potassium pentafluoroaluminate (P4/mmm) by PET-MAD-S 1.6 (machine-learned potential) → single-crystal elastic constant C44 15.84 GPa, ν (Hill average) 0.243, polycrystalline P-wave velocity 5.050 km s⁻¹, polycrystalline shear wave velocity 2.944 km s⁻¹, ΘD (elastic) 385.6 K
CoNiTiSnO6 (R3) by rigid-ion Morse (force field) → single-crystal elastic constant C44 51.40 GPa, frequency of the highest optical mode at Γ in the computed cell 772.5 cm^-1, mixing energy relative to Ni2TiSnO6 and Co2TiSnO6 in the R3 structure 0.313 meV atom⁻¹
Mg2CdZnO4 (R3m) by MACE-MPA-0+D3(BJ) (machine-learned potential) → single-crystal elastic constant C44 68.19 GPa
VW2Ta3C6 (P-6) by PET-OMAD-S (machine-learned potential) → single-crystal elastic constant C44 146.0 GPa, frequency of the highest optical mode at Γ in the computed cell 806.7 cm^-1, ν (Hill average) 0.287, polycrystalline P-wave velocity 5.992 km s⁻¹, polycrystalline shear wave velocity 3.276 km s⁻¹, ΘD (elastic) 486.6 K
BaGa5 (P6/mmm) by SevenNet-0 (machine-learned potential) → single-crystal elastic constant C44 1.41 GPa, frequency of the highest optical mode at Γ in the computed cell 130.4 cm^-1, ν (Hill average) 0.456
AuCuSn2 (P3m1) by PET-OMat-S (machine-learned potential) → single-crystal elastic constant C44 29.23 GPa, ν (Hill average) 0.349
HfZrSiGeO8 (I-4) by MACE-MPA-0+D3(BJ) (machine-learned potential) → single-crystal elastic constant C44 78.42 GPa, frequency of the highest optical mode at Γ in the computed cell 806.7 cm^-1, mixing energy relative to HfZrGe2O8 and HfZrSi2O8 in the I-4 structure 3.657 meV atom⁻¹, ν (Hill average) 0.316, polycrystalline P-wave velocity 7.261 km s⁻¹, polycrystalline shear wave velocity 3.770 km s⁻¹
LaBiScAlO6 (R3) by MACE-MPA-0+D3(BJ) (machine-learned potential) → single-crystal elastic constant C44 79.72 GPa, frequency of the highest optical mode at Γ in the computed cell 698.6 cm^-1, mixing energy relative to Bi2ScAlO6 and La2ScAlO6 in the R3 structure 9.499 meV atom⁻¹
MgZnSe2 (P63mc) by PET-OMAD-S (machine-learned potential) → single-crystal elastic constant C44 14.68 GPa
Hg2Zn2Se2TeS (R3m) by Stillinger-Weber (force field) → single-crystal elastic constant C44 22.18 GPa, frequency of the highest optical mode at Γ in the computed cell 404.2 cm^-1, ν (Hill average) 0.332, polycrystalline P-wave velocity 3.845 km s⁻¹, polycrystalline shear wave velocity 1.928 km s⁻¹, ΘD (elastic) 217.6 K
CaZn2Ge2 (P4/nmm) by PET-OMAD-S (machine-learned potential) → single-crystal elastic constant C44 9.00 GPa
Al4B4N4AsP3 (P-6m2) by MACE-MPA-0+D3(BJ) (machine-learned potential) (remark: doubtful: it relaxed to a cell whose proportions differ from the given one's by over 8%) → single-crystal elastic constant C44 16.95 GPa, frequency of the highest optical mode at Γ in the computed cell 823.0 cm^-1, mixing energy relative to AlBNAs and AlBNP in the P-6m2 structure -0.779 meV atom⁻¹
TaRu2Al (P4/mmm) by MACE-MPA-0 (machine-learned potential) → single-crystal elastic constant C44 120.8 GPa
Rb2O6IBr (R3m) by SevenNet-l3i5 (machine-learned potential) → single-crystal elastic constant C44 8.99 GPa, frequency of the highest optical mode at Γ in the computed cell 761.3 cm^-1, mixing energy relative to RbO3Br and RbO3I in the R3m structure 7.509 meV atom⁻¹, ν (Hill average) 0.269, polycrystalline P-wave velocity 2.752 km s⁻¹, polycrystalline shear wave velocity 1.546 km s⁻¹
AgCu2AuSn2 (I4mm) by PET-MAD-S 1.6 (machine-learned potential) → single-crystal elastic constant C44 24.23 GPa
CdZnO2 (P3m1) by r2SCAN+D4 → single-crystal elastic constant C44 16.64 GPa, ν (Hill average) 0.409, polycrystalline P-wave velocity 4.939 km s⁻¹, polycrystalline shear wave velocity 1.936 km s⁻¹, ΘD (elastic) 272.5 K